First-principles data

Q: What does DFT (r2SCAN) give for Mn₇S₃Te₄ in Imm2, no. 44 (remark: not the ground state)?
A: The formation energy from the elements is -0.73 eV atom⁻¹.

Task: estimate the rSCAN result for AlYH₆ in R3̄m, no. 166 (remark: doubtful: it includes the strain energy of another functional's geometry).
Answer: formation energy from the elements -0.22 eV atom⁻¹

Task: estimate the PBEsol+D3(BJ) result for CsCaCl3 in P4/mbm.
Answer: formation energy from the elements -2.74 eV atom⁻¹

Task: estimate the revTPSS result for In₂Ge₂ScGaS₆ in C2, no. 5 (remark: doubtful: it includes the strain energy of another functional's geometry).
Answer: formation energy from the elements -0.63 eV atom⁻¹

Q: What does PET-OMat-S+D3(BJ) (machine-learned potential) give for Ca2NCl in R-3m?
A: The formation energy from the elements is -1.83 eV atom⁻¹.

Q: What does DFT (LDA) give for RbAgH2I4 in I222?
A: The formation energy from the elements is -0.72 eV atom⁻¹.

Task: estimate the hybrid DFT (HSE06) result for AlIn₃P₄ in R3m, no. 160.
Answer: formation energy from the elements -0.41 eV atom⁻¹

Task: estimate the SevenNet-0 (machine-learned potential) result for Ba₂SH₂ in P3̄m1, no. 164.
Answer: formation energy from the elements -1.17 eV atom⁻¹

Task: estimate the DFT (r2SCAN) result for SnCuY₃S₇ in P6₃, no. 173.
Answer: formation energy from the elements -1.69 eV atom⁻¹

Q: What does hybrid DFT (HSE06) give for WNbCu3Al3 in P4mm?
A: The formation energy from the elements is 0.06 eV atom⁻¹.

Task: estimate the DFT (LDA) result for Bi₃Mg₄K in R3̄m, no. 166.
Answer: formation energy from the elements -0.34 eV atom⁻¹

Q: What does DFT (PBEsol) give for RbCdIrCl6 in P312?
A: The formation energy from the elements is -1.11 eV atom⁻¹.

Q: What does r²SCAN+rVV10 give for Sn₂S₃Se in Pm, no. 6?
A: The formation energy from the elements is -0.55 eV atom⁻¹.

Task: estimate the hybrid DFT (HSE06) result for AgY₂ in I4/mcm, no. 140.
Answer: formation energy from the elements -0.15 eV atom⁻¹

Task: estimate the PET-MAD-S 1.6+D3(BJ) (machine-learned potential) result for CdZn₃Be₂Se₄Te₂ in P1, no. 1.
Answer: formation energy from the elements -0.72 eV atom⁻¹

Task: estimate the DFT (LDA) result for Sr₅Ba₃Si₁₆ in Pm, no. 6 (remark: doubtful: it includes the strain energy of another functional's geometry).
Answer: formation energy from the elements -0.33 eV atom⁻¹

Task: estimate the WC result for AlZn₃Rh₄ in I4/mmm, no. 139.
Answer: formation energy from the elements -0.67 eV atom⁻¹

Task: estimate the hybrid DFT (HSE06) result for Ta3Nb5 in P4/mmm.
Answer: formation energy from the elements 0.00 eV atom⁻¹

Task: estimate the DFT (LDA) result for VHgCdO₄ in Cm, no. 8 (remark: doubtful: it includes the strain energy of another functional's geometry).
Answer: formation energy from the elements -1.53 eV atom⁻¹

Task: estimate the r²SCAN+SOC result for TiPtSSe3 in P3m1 (remark: doubtful: it includes the strain energy of another functional's geometry).
Answer: formation energy from the elements -0.91 eV atom⁻¹

Task: estimate the DFT (LDA) result for Ti₂W₃NbC₃ in P3m1, no. 156 (remark: doubtful: it includes the strain energy of another functional's geometry).
Answer: formation energy from the elements -0.42 eV atom⁻¹

Task: estimate the DFT (PBEsol) result for InAuZr in P6₃mc, no. 186.
Answer: formation energy from the elements -0.50 eV atom⁻¹

Q: What does PET-MAD-S 1.6 (machine-learned potential) give for GaAuHf₄ in I422, no. 97?
A: The formation energy from the elements is -0.43 eV atom⁻¹.

Q: What does rMS-RPBEl give for Sc₃Na₂RbSe₆ in Cm, no. 8?
A: The formation energy from the elements is -1.56 eV atom⁻¹.